DFT results

formula, space group, case, functional, result
stannite-type Cu₂HgSnTe₄, -, "temperature: 300, bands: hse06, doping: 20", "Boltzmann transport at a constant relaxation time (r2SCAN's bands fitted to HSE06's, with spin-orbit coupling)", Seebeck coefficient with 10²⁰ electrons per cm³ at 300 K from the bands alone -45 μV/K; conductivity mass with 10²⁰ electrons per cm³ at 300 K 0.21 mₑ; complexity factor with 10²⁰ electrons per cm³ at 300 K 1.9; peak power factor with electrons at 300 K for 10 fs 3.8 μW/(cm K²); peak power factor with electrons at 300 K for 10 fs along the best axis 3.9 μW/(cm K²); ratio of the best axis's peak power factor with electrons at 300 K to the worst axis's at that doping 1.1
Tl2TeS, Fmmm, "temperature: 300, bands: hse06, doping: 20", "Boltzmann transport at a constant relaxation time (r2SCAN's bands fitted to HSE06's, with spin-orbit coupling)", Seebeck coefficient with 10²⁰ electrons per cm³ at 300 K from the bands alone -52 μV/K; conductivity mass with 10²⁰ electrons per cm³ at 300 K 0.27 mₑ; complexity factor with 10²⁰ electrons per cm³ at 300 K 1.6; peak power factor with electrons at 300 K for 10 fs 3.6 μW/(cm K²); peak power factor with electrons at 300 K for 10 fs along the best axis 4.1 μW/(cm K²); ratio of the best axis's peak power factor with electrons at 300 K to the worst axis's at that doping 1.4
Ba₃Bi₂O, No. 55, "temperature: 300, bands: hse06, doping: 20", "Boltzmann transport at a constant relaxation time (r2SCAN's bands fitted to HSE06's, with spin-orbit coupling)", Seebeck coefficient with 10²⁰ electrons per cm³ at 300 K from the bands alone -158 μV/K; conductivity mass with 10²⁰ electrons per cm³ at 300 K 0.56 mₑ; complexity factor with 10²⁰ electrons per cm³ at 300 K 4.1; peak power factor with electrons at 300 K for 10 fs 12.6 μW/(cm K²); peak power factor with electrons at 300 K for 10 fs along the best axis 24.1 μW/(cm K²); ratio of the best axis's peak power factor with electrons at 300 K to the worst axis's at that doping 4.3
Ga₂GeSi₅As₂, No. 166, "temperature: 300, bands: hse06, doping: 20", "Boltzmann transport at a constant relaxation time (r2SCAN's bands fitted to HSE06's, with spin-orbit coupling)", Seebeck coefficient with 10²⁰ electrons per cm³ at 300 K from the bands alone -107 μV/K; conductivity mass with 10²⁰ electrons per cm³ at 300 K 0.29 mₑ; complexity factor with 10²⁰ electrons per cm³ at 300 K 5.0; peak power factor with electrons at 300 K for 10 fs 11.2 μW/(cm K²); peak power factor with electrons at 300 K for 10 fs along the best axis 16.8 μW/(cm K²); ratio of the best axis's peak power factor with electrons at 300 K to the worst axis's at that doping 430.0
Hf₄Te₃Se₅, No. 160, -, "Boltzmann transport at a constant relaxation time (r2SCAN's bands fitted to HSE06's, with spin-orbit coupling)", Seebeck coefficient with 10²⁰ electrons per cm³ at 300 K from the bands alone -70 μV/K; conductivity mass with 10²⁰ holes per cm³ at 300 K 0.45 mₑ; Seebeck coefficient with 10²⁰ holes per cm³ at 300 K from the bands alone 52 μV/K; ratio of the best axis's peak power factor with electrons at 300 K to the worst axis's at that doping 1.2; ratio of the best axis's peak power factor with holes at 300 K to the worst axis's at that doping 1.7; complexity factor with 10²⁰ electrons per cm³ at 300 K 1.6
PbSnPoTe, No. 160, "temperature: 300, bands: hse06, doping: 20", "Boltzmann transport at a constant relaxation time (r2SCAN's bands fitted to HSE06's, with spin-orbit coupling)", Seebeck coefficient with 10²⁰ electrons per cm³ at 300 K from the bands alone -47 μV/K; conductivity mass with 10²⁰ electrons per cm³ at 300 K 0.13 mₑ; complexity factor with 10²⁰ electrons per cm³ at 300 K 4.4; Seebeck coefficient with 10²⁰ holes per cm³ at 300 K from the bands alone 83 μV/K; conductivity mass with 10²⁰ holes per cm³ at 300 K 0.14 mₑ; complexity factor with 10²⁰ holes per cm³ at 300 K 10.2
Li₂LaScCd₂Sb₂As₂, No. 164, "temperature: 300, bands: hse06, doping: 20", "Boltzmann transport at a constant relaxation time (r2SCAN's bands fitted to HSE06's, with spin-orbit coupling)", Seebeck coefficient with 10²⁰ electrons per cm³ at 300 K from the bands alone -214 μV/K; conductivity mass with 10²⁰ electrons per cm³ at 300 K 0.62 mₑ; complexity factor with 10²⁰ electrons per cm³ at 300 K 7.4; peak power factor with electrons at 300 K for 10 fs 25.4 μW/(cm K²); peak power factor with electrons at 300 K for 10 fs along the best axis 35.8 μW/(cm K²); ratio of the best axis's peak power factor with electrons at 300 K to the worst axis's at that doping 7.1
Li₂LaScHg₂Sb₄, No. 164, "temperature: 300, bands: hse06, doping: 20", "Boltzmann transport at a constant relaxation time (r2SCAN's bands fitted to HSE06's, with spin-orbit coupling)", Seebeck coefficient with 10²⁰ electrons per cm³ at 300 K from the bands alone -95 μV/K; conductivity mass with 10²⁰ electrons per cm³ at 300 K 0.33 mₑ; complexity factor with 10²⁰ electrons per cm³ at 300 K 3.4; peak power factor with electrons at 300 K for 10 fs 8.3 μW/(cm K²); peak power factor with electrons at 300 K for 10 fs along the best axis 11.4 μW/(cm K²); ratio of the best axis's peak power factor with electrons at 300 K to the worst axis's at that doping 1.7
BiCuTe₂, No. 160, "temperature: 300, bands: hse06, doping: 20", "Boltzmann transport at a constant relaxation time (r2SCAN's bands fitted to HSE06's, with spin-orbit coupling)", Seebeck coefficient with 10²⁰ electrons per cm³ at 300 K from the bands alone -40 μV/K; conductivity mass with 10²⁰ electrons per cm³ at 300 K 0.24 mₑ; complexity factor with 10²⁰ electrons per cm³ at 300 K 1.3; Seebeck coefficient with 10²⁰ holes per cm³ at 300 K from the bands alone 112 μV/K; conductivity mass with 10²⁰ holes per cm³ at 300 K 0.39 mₑ; complexity factor with 10²⁰ holes per cm³ at 300 K 3.5
Ra3PbO, P63/mmc, "temperature: 300, bands: hse06, doping: 20", "Boltzmann transport at a constant relaxation time (r2SCAN's bands fitted to HSE06's, with spin-orbit coupling)", Seebeck coefficient with 10²⁰ electrons per cm³ at 300 K from the bands alone -99 μV/K; conductivity mass with 10²⁰ electrons per cm³ at 300 K 0.40 mₑ; complexity factor with 10²⁰ electrons per cm³ at 300 K 2.7; peak power factor with electrons at 300 K for 10 fs 6.8 μW/(cm K²); peak power factor with electrons at 300 K for 10 fs along the best axis 8.8 μW/(cm K²); ratio of the best axis's peak power factor with electrons at 300 K to the worst axis's at that doping 2.1
Ra₃SnO, No. 221, "temperature: 300, bands: hse06, doping: 20", "Boltzmann transport at a constant relaxation time (r2SCAN's bands fitted to HSE06's, with spin-orbit coupling)", Seebeck coefficient with 10²⁰ electrons per cm³ at 300 K from the bands alone -49 μV/K; conductivity mass with 10²⁰ electrons per cm³ at 300 K 0.22 mₑ; complexity factor with 10²⁰ electrons per cm³ at 300 K 2.1; peak power factor with electrons at 300 K for 10 fs 9.5 μW/(cm K²); peak power factor with electrons at 300 K for 10 fs along the best axis 9.5 μW/(cm K²); ratio of the best axis's peak power factor with electrons at 300 K to the worst axis's at that doping 1.0
Ac₂BiO₂, No. 64, "temperature: 300, bands: hse06, doping: 20", "Boltzmann transport at a constant relaxation time (r2SCAN's bands fitted to HSE06's, with spin-orbit coupling)", Seebeck coefficient with 10²⁰ electrons per cm³ at 300 K from the bands alone -190 μV/K; conductivity mass with 10²⁰ electrons per cm³ at 300 K 0.55 mₑ; complexity factor with 10²⁰ electrons per cm³ at 300 K 6.4; peak power factor with electrons at 300 K for 10 fs 18.9 μW/(cm K²); peak power factor with electrons at 300 K for 10 fs along the best axis 31.9 μW/(cm K²); ratio of the best axis's peak power factor with electrons at 300 K to the worst axis's at that doping 21.8